First-principles data

Compound & Case & Method & Remark & Result \\
\hline
a-InGaZnO$_{4}$ at a low density of 5.24 g/cm³ & O atom (neighbours Ga at 1.80 Å (which has 4 O), Zn at 1.91 Å (2 O), In at 2.12 Å (5 O); 3.22 Å from the defect) at an O vacancy (charge 0; the missing O was bonded to 2 In, 1 Ga and 1 Zn; nearest metals Ga at 1.6 Å, Zn at 1.7 Å, In at 2.5 Å, In at 3.2 Å and Ga at 3.8 Å), 1 eV broadening, energy scale calibrated to ZnO's measured peak & r2SCAN with a full core hole & not checked against measurements; a learned potential made the glass & O K-edge absorption cross section at the 1st of 3 peaks 1.03 Mb; σ$_{peak}$ (O K-edge, 2nd of 3 peaks) 0.72 Mb; σ$_{peak}$ (O K-edge XAS, peak 3 of 3) 0.50 Mb \\
a-InGaZnO (In:Ga:Zn = 3:1:2) & O atom (neighbours Ga at 1.86 Å (which has 4 O), Zn at 1.86 Å (4 O), In at 2.18 Å (6 O)), defect-free, quenched sample 6, 1 eV broadening, energy scale calibrated to ZnO's measured peak & r2SCAN with half a core hole & not checked against measurements; a learned potential made the glass & O K-edge absorption cross section at the 1st of 4 peaks 1.22 Mb; σ$_{peak}$ (O K-edge, 2nd of 4 peaks) 0.94 Mb; σ$_{peak}$ (O K-edge XAS, peak 3 of 4) 0.72 Mb; O K-edge XAS intensity at the top of peak 4 of 4 (as a cross section) 0.43 Mb \\
amorphous In-Ga-Zn oxide (In:Ga:Zn = 2:1:2) & O atom (neighbours Ga at 1.87 Å (which has 4 O), Zn at 2.04 Å (4 O), In at 2.14 Å (5 O), In at 2.38 Å (6 O)), defect-free, quenched sample 5, 1 eV broadening, energy scale calibrated to ZnO's measured peak & r2SCAN with half a core hole & not checked against measurements; a learned potential made the glass & O K-edge absorption cross section at the 1st of 2 peaks 1.31 Mb; σ$_{peak}$ (O K-edge, 2nd of 2 peaks) 1.15 Mb \\
amorphous ternary oxide containing gallium and zinc in a mole ratio of 2 to 1 & O atom (neighbours Ga at 1.83 Å (which has 4 O), Ga at 1.87 Å (4 O), Zn at 2.00 Å (4 O)), defect-free, quenched sample 5, 1 eV broadening, energy scale calibrated to ZnO's measured peak & r2SCAN with a full core hole & not checked against measurements; a learned potential made the glass & O K-edge absorption cross section at the 1st of 4 peaks 1.13 Mb; σ$_{peak}$ (O K-edge, 2nd of 4 peaks) 1.06 Mb; σ$_{peak}$ (O K-edge XAS, peak 3 of 4) 0.48 Mb; O K-edge XAS intensity at the top of peak 4 of 4 (as a cross section) 0.36 Mb \\